formula & system & theory & remark & result \\
\hline
splitting of a free TeH(SH) molecule into neutral Te(SH) and H fragments & - & CCSD(T)//ωB97X-D3(BJ) & not checked against measurements & bond dissociation energy at 0 K 2.58 eV \\
hydroxylated α-Al$_{2}$O$_{3}$(0001) (15.3 bridging OH/nm²) & band of the Hf-O stretch of O bonded to two Al and Hf (mixed with the skeletal bend at Al bonded to six O; Al-O stretch of O bonded to two Al and Hf; one mode per cell) at the reacting site before the step O-HfCl3* + H2O → O-HfCl2(OH)* + HCl (earlier: HfCl4 binds at O-H and loses Cl as HCl), lateral cell size 1.4 nm² & PBEsol & - & mean length of the stretching bonds 1.979 Å \\